Simulation summary

1. MoF<sub>3</sub> (No. 221): r²SCAN total magnetic moment per atom 0.75 μ_B/atom
2. RhRb<sub>5</sub>SeO<sub>2</sub> (No. 123): r²SCAN total magnetic moment per atom 0.22 μ_B/atom
3. Al<sub>4</sub>Ni<sub>2</sub>Mn (No. 166): DFT-LDA total magnetic moment per atom 0.24 μ_B/atom
4. Ni<sub>12</sub>WMg<sub>3</sub> (No. 123): PBEsol+SOC total magnetic moment per atom 0.15 μ_B/atom
5. CoFe (No. 62), on the lattice of TiCo: GGA-PBEsol total magnetic moment per atom 2.22 μ_B/atom; vs measured: unstrained CoFe (CsCl type (B2), Pm-3m): saturation moment per atom = 2.35 μB (atomically ordered)
6. GaAl<sub>2</sub>Fe<sub>9</sub> (No. 12), Immm order: HSEsol (remark: doubtful: the cells may be in different spin or electronic states, so their differences needn't come from the stated change) total magnetic moment per atom 2.01 μ_B/atom
7. MoPbF<sub>6</sub> (No. 149), +1.5% uniaxial strain along [0001]: GGA-PBEsol total magnetic moment per atom 0.25 μ_B/atom
8. PtFeBaO<sub>6</sub> (No. 163): HSE total magnetic moment per atom 0.22 μ_B/atom
9. Ni<sub>2</sub>CoFe<sub>4</sub> (No. 42): N12 total magnetic moment per atom 1.79 μ_B/atom
10. CuHfF<sub>6</sub> (No. 147): MVS total magnetic moment per atom 0.12 μ_B/atom
11. NiPtCo<sub>5</sub>Fe<sub>7</sub> (No. 99), at 5 GPa: GGA-PBEsol total magnetic moment per atom 2.01 μ_B/atom
12. MnMgTeO<sub>6</sub> (No. 149): PBEsol+SOC (remark: not the ground state) total magnetic moment per atom 0.33 μ_B/atom
13. C<sub>14</sub>H<sub>8</sub>Fe<sub>2</sub>N<sub>6</sub>O<sub>4</sub>S<sub>4</sub> (No. 2), at 8 GPa: DFT-LDA total magnetic moment per atom 0.05 μ_B/atom
14. Cu<sub>2</sub>Ni<sub>9</sub>Fe (No. 123), +2.4% uniaxial strain along [001]: BLYP total magnetic moment per atom 0.61 μ_B/atom
15. CuMn<sub>3</sub> (No. 59), -1.5% uniaxial strain along [001]: r²SCAN (remark: doubtful) total magnetic moment per atom 0.76 μ_B/atom
16. NbNi7 (Fm-3m): TM total magnetic moment per atom 0.25 μ_B/atom
17. Fe<sub>2</sub>B (No. 140), +2.4% biaxial strain in the (001) plane: WC total magnetic moment per atom 1.13 μ_B/atom; vs measured: unstrained Fe2B (I4/mcm): saturation moment per atom = 1.27 μB (extrapolated to 0 K)
18. PdTbC<sub>2</sub> (No. 38), on the lattice of TbNiC2: MS-B86bl total magnetic moment per atom 1.47 μ_B/atom
19. NiPtF<sub>2</sub> (No. 166), +3.6% biaxial strain in the (0001) plane, other dimensions held: DFT-LDA total magnetic moment per atom 0.49 μ_B/atom
20. Co<sub>2</sub>Mo<sub>3</sub>Fe<sub>9</sub> (No. 38): GGA-PBEsol total magnetic moment per atom 1.44 μ_B/atom
21. Mn<sub>4</sub>Pt<sub>3</sub> (No. 146), at 15 GPa: HSE12s (remark: not the ground state) total magnetic moment per atom 2.60 μ_B/atom
22. Co<sub>8</sub>WTiTa<sub>2</sub> (No. 115): r²SCAN total magnetic moment per atom 1.02 μ_B/atom
23. CrTlF<sub>6</sub> (No. 148), +0.75% biaxial strain in the (0001) plane: SOGGA11-X total magnetic moment per atom 0.38 μ_B/atom
24. Cd<sub>4</sub>CoIrBa<sub>2</sub> (No. 38): r²SCAN total magnetic moment per atom 0.19 μ_B/atom
25. Ni<sub>3</sub>Co<sub>4</sub>Ag (No. 156): GGA-PBEsol total magnetic moment per atom 1.03 μ_B/atom
26. Mn2Rh3Sb (P-3m1): PBEsol+SOC total magnetic moment per atom 1.55 μ_B/atom
27. Cu<sub>4</sub>Co<sub>3</sub>Ta<sub>3</sub> (No. 156): GGA-PBEsol total magnetic moment per atom 0.46 μ_B/atom
28. Co<sub>3</sub>Ir (No. 12): vdW-DF-C09 total magnetic moment per atom 1.03 μ_B/atom
29. CdZnCe (No. 194), on the lattice of CeZnIn: HSE total magnetic moment per atom 0.43 μ_B/atom
30. Cd2FeHgTe4 (Pmm2), +2.25% uniaxial strain along [010]: HSE total magnetic moment per atom 0.00 μ_B/atom
31. BaLaFe2O5 (P4/mmm): HSE total magnetic moment per atom 1.00 μ_B/atom
32. Co<sub>2</sub>KS<sub>2</sub> (No. 139): HSEsol total magnetic moment per atom 1.00 μ_B/atom